Crystal & System & Method & Remark & Result \\
\hline
Cu(100) with 8.9 F per nm² on its terrace & etch step *CuF + *F → CuF2(g) (the Cu is an adatom, and takes F from the terrace), 1.01 nm² cell & rev-vdW-DF2//r²SCAN+rVV10 & not checked against measurements & reaction energy (to the adsorbed products, before desorption) -0.66 eV \\
dissociation of adsorbed CH$_{3}$NH into adsorbed CH$_{3}$ and NH on the Si-terminated Mo$_{3}$Si(110) surface & - & optB88-vdW//rev-vdW-DF2 & not checked against measurements & reaction energy (each species adsorbed separately) -0.22 eV \\
stepped H-covered Si(001)-(2×1) with SB steps of the nonrebonded type & reaction H* + H* → H2(g) (recombinative desorption) at two neighbouring atoms of a step's edge (Si-H and Ge-H), slab model with a 4.73 nm² lateral cell & r²SCAN+rVV10 & not checked against measurements; a state with two lone dangling bonds may have a lower, spin-polarized form; its electronic state is in doubt & reaction energy (to the separated products) 2.01 eV \\
the reaction Ir(EtCp)(chd)* + O* → Ir(cyclo[C(CHCH3)CHCHCHCH])(chd)* + OH* on Ir(111) & chd: 1,3-cyclohexadiene & rev-vdW-DF2 & this method puts whole depositions too far uphill & reaction energy (each species adsorbed separately) -2.73 eV \\
surface reaction BCl(ads) → B(ads) + Cl(ads) on Ni(111) & - & rev-vdW-DF2 & not checked against measurements & reaction energy (each species adsorbed separately) 0.47 eV \\
the reaction CO2* → CO* + O* on Mo(110) & - & optB88-vdW//rev-vdW-DF2 & not checked against measurements & reaction energy (each species adsorbed separately) -1.51 eV \\
the reaction CH3CC* → CH2CC* + H* on N-terminated ε-TaN(10-11) & - & optB88-vdW//rev-vdW-DF2 & not checked against measurements & reaction energy (each species adsorbed separately) -0.84 eV \\
bare Ru(0001) & reaction Ru(tmm)(CO)3 → Ru(tmm)(CO)2* + CO* (Ru(tmm)(CO)3 = tricarbonyl(trimethylenemethane)ruthenium) at a full inhibitor layer of butanal (bound by butanal → C4H7O* + ½ H2; 3.8 per nm²), less one molecule per cell,, 1.57 nm² cell & optB88-vdW//r²SCAN+rVV10 & not checked against measurements; the inhibitors move aside, over an unknown barrier & reaction energy (from the separated reactants to the adsorbed products) -1.54 eV \\
loss of hydrogen to the surface, cyclo[CH$_{2}$CH$_{2}$CH$_{2}$CH$_{2}$CH$_{2}$CH$_{2}$CHCH]* → cyclo[CH$_{2}$CH$_{2}$CH$_{2}$CHCH$_{2}$CH$_{2}$CHCH]* + H*, on Al-terminated θ-CuAl$_{2}$(001) & - & RPBE//rev-vdW-DF2 & not checked against measurements & reaction energy (each species adsorbed separately) 0.84 eV \\
a-Al$_{2}$O$_{3}$ (7.2 OH/nm²) & reaction O-H* + WCl5 → O-WCl4* + HCl at a full inhibitor layer of (dimethylamino)trimethylsilane (bound by SiMe3(NMe2) + H* → SiC3H9* + C2H7N; 2.7 per nm²), 1.11 nm² of surface per supercell & r²SCAN+rVV10 & not checked against measurements; one patch of a glass that a learned potential made; the slab has a lower form & reaction energy (from the separated reactants to the adsorbed products) -0.04 eV; reaction energy (from the separated reactants to the separated products) -0.24 eV \\
amorphous Si3N4 with 4.3 NH2 and 4.3 NH per nm² & reaction [C2H3O2]* + MoO2(acac)2 → acac* + [C2H3O2]MoO2(acac) (MoO2(acac)2 = bis(acetylacetonato)dioxomolybdenum) at a full inhibitor layer of acetic acid (bound by AcOH + NH2* → C2H3O2* + NH3; 4.3 per nm²), 1.16 nm² cell & ωB97M-V//r²SCAN+rVV10 & not checked against measurements; its edge-sharing tetrahedra may be unusually reactive; one patch of a glass that a learned potential made; the slab has a lower form & reaction energy (from the separated reactants to the adsorbed products) 1.07 eV; reaction energy (from the separated reactants to the separated products) 0.72 eV \\
amorphous WO$_{3}$, OH coverage 4.1 nm⁻² (native WOx model) & reaction MoCl5 → MoCl4* + Cl* at a full inhibitor layer of butanethiol (bound by BuSH + OH* → C4H9S* + H2O; 4.1 per nm²), less one molecule per cell,, 1.46 nm² of surface per supercell & rev-vdW-DF2//r²SCAN+rVV10 & not checked against measurements; a product has no bond to the surface, and might desorb; one patch of a glass that a learned potential made & reaction energy (from the separated reactants to the adsorbed products) -1.12 eV \\
OH-covered SiO$_{2}$ (101) surface (α-cristobalite model) with 4.9 (Si-O)3Si-OH groups per nm² & etch step (*CH2)(*O)2SiF + H(g) → (*O)2SiF• + *CH3 (H• breaking the Si-C back bond, from the C side; CH2 in place of one of the site's O neighbours), periodic surface cell, 1.63 nm² in area & RPBE//r²SCAN+rVV10 & not checked against measurements; the product probably lies well above its usual form & reaction energy (from the separated reactants to the product) 0.31 eV \\
clean Si(001)-(2×1) with rebonded SB steps & reaction AsH2C(CH3)3(g) → AsHC(CH3)3* + H* (dissociative adsorption) at two neighbouring rebonded atoms at a step's foot (bare Si and bare Si), slab model with a 4.73 nm² lateral cell & rev-vdW-DF2//r²SCAN+rVV10 & not checked against measurements; a structure isn't fully relaxed; its electronic state is in doubt; the steps were kept buckled, though a level form with spins is lower in some methods & reaction energy (from the separated reactants to the product) -2.48 eV \\
wurtzite CoO(0001) with 5.7 bridging OH per nm² (a model of cobalt's native oxide) & reaction O-H* + Ru(tmm)(CO)3 → O-Ru(CO)3(tmm·H)* (Ru(tmm)(CO)3 = tricarbonyl(trimethylenemethane)ruthenium) at a full inhibitor layer of acetylacetone (enol) (bound by Hacac + OH* → C5H7O2* + H2O; 2.8 per nm²), 1.40 nm² cell & rev-vdW-DF2//r²SCAN+rVV10 & not checked against measurements; other bonds change too; this method nearly closes the oxide's gap & reaction energy (from the separated reactants to the adsorbed products) 0.16 eV \\
H-transfer step from adsorbed CHNH$_{2}$ to the W(110) surface, CHNH$_{2}$* → CHNH* + H* & - & RPBE//rev-vdW-DF2 & not checked against measurements & reaction energy (each species adsorbed separately) -1.06 eV \\
*SiH$_{3}$Br → *SiH$_{2}$Br + *H on NbSi$_{2}$(10$\bar{1}$2) (Si-terminated) & - & optB88-vdW//rev-vdW-DF2 & not checked against measurements & reaction energy (each species adsorbed separately) -0.47 eV \\
elementary step CH$_{3}$O* → HCHO* + H* on the Si-terminated (210) surface of HfSi (cell with b < c < a) & - & RPBE//rev-vdW-DF2 & not checked against measurements & reaction energy (each species adsorbed separately) 0.94 eV \\
Cu$_{2}$O(100) with 5.6 bridging OH/nm² (model of native copper oxide) & reaction [C2H5O]* + HfCl4 → Cl* + [C2H5O]HfCl3 at a full inhibitor layer of ethanol (bound by EtOH + OH* → C2H5O* + H2O; 5.6 per nm²), 1.43 nm² of surface per supercell & optB88-vdW//r²SCAN+rVV10 & not checked against measurements; other bonds change too; the separated products may be too high & reaction energy (from the separated reactants to the separated products) -0.45 eV \\
Ir(CH$_{2}$CCH$_{2}$)(CO)$_{3}$ dissociation into Ir(CO)$_{3}$ and CH$_{2}$CCH$_{2}$ on the Si-terminated (011) surface of IrSi (lattice axes b < a < c) & - & rev-vdW-DF2 & this method puts whole depositions too far uphill & reaction energy (each species adsorbed separately) -0.14 eV \\
CHCHCH* → C$_{2}$H$_{2}$* + CH* on Ni/Si-terminated NiSi(111) & - & optB88-vdW//rev-vdW-DF2 & not checked against measurements & reaction energy (each species adsorbed separately) 0.27 eV \\
splitting of chemisorbed CH$_{3}$CH$_{2}$CH$_{3}$ into adsorbed CH$_{3}$CH$_{2}$CH$_{2}$ and a hydrogen adatom on Si-terminated C54-type TiSi$_{2}$(111) & - & rev-vdW-DF2 & not checked against measurements & reaction energy (each species adsorbed separately) 0.12 eV \\
CpTiCl3* + AlH$_{3}$* → CpTiCl2* + AlH$_{3}$Cl* on the Al-terminated γ-TiAl(110) surface & - & RPBE//rev-vdW-DF2 & this method puts whole depositions too far uphill; may include the slab's own magnetism; a bond is so stretched that an adsorbate may be little more than its pieces & reaction energy (each species adsorbed separately) -1.03 eV \\
the reaction AlH* → Al* + H* on Al/Ni-terminated NiAl(110) & - & r²SCAN+rVV10//rev-vdW-DF2 & this method puts whole depositions too far uphill & reaction energy (each species adsorbed separately) 0.34 eV \\